Q: What does rev-vdW-DF2 give for Ag in place of one Mo atom 1.7 Å below the Si-terminated hexagonal MoSi2(10-11) surface (Ag relaxes off the site) (remark: this method missed its lab check on pure metals)?
A: The substitution energy E_sub (Ag on the Mo site, elemental solid reference states) is 2.03 eV and the solute segregation energy (zero at the corresponding site 4.6 Å deep, negative where this site is more stable) is -1.31 eV.